Simulation summary

2H-carborundum (P63mc, no. 186), from an initial WZ structure | PET-OMAD-S (machine-learned potential) | ΔE relative to P3m1: 4.12 meV per atom